DFT results

r²SCAN+rVV10 run on bare Si(100), with buckled dimers (p(2×2)), reaction BCl3 → BCl2* + Cl* (dissociative adsorption), lateral cell size 1.18 nm² finished: final length of the B-Si bond formed in the reaction = 2.01 angstrom, final length of the Cl-Si bond formed in the reaction = 2.09 angstrom
r²SCAN+rVV10 run on H-terminated Si(001)-(2×1) except at the reaction site, reaction B2H6(g) → BH3* + BH3(g) (dissociative adsorption; one BH3 stays on the Si atom) at the two atoms of one dimer (bare Si and bare P), lateral cell area of 2.36 nm² finished: B–Si distance for the bond formed in the reaction, in the product = 2.09 angstrom
r²SCAN+rVV10 run on H-precovered Si(001)-(2×1), reaction site excepted, with one Ga atom in the subsurface directly under the site, reaction B2H6(g) → BH3* + BH3(g) (dissociative adsorption) at the two atoms of one dimer (bare Si and bare Si), lateral cell area of 2.36 nm² finished: B–Si distance for the bond formed in the reaction, in the product = 2.10 angstrom